Simulation summary

dissociation of surface-bound cyclo[C(CHCH2)CCHCHCH] into cyclo[C(CHCH2)CCCHCH]* and H* on NiAl(100) terminated by Al by harmonic transition-state theory on optB88-vdW//rev-vdW-DF2 (remark: the same calculation in rev-vdW-DF2 missed its lab check on barriers) -> base-10 logarithm of the forward reaction rate constant in s⁻¹ at 200 °C 1.6, base-10 logarithm of the forward reaction rate constant in s⁻¹ at 300 °C 3.7, base-10 logarithm of the forward reaction rate constant in s⁻¹ at 400 °C 5.2, log10 k_b (s⁻¹ per site, unit coverages) at 300 °C 1.8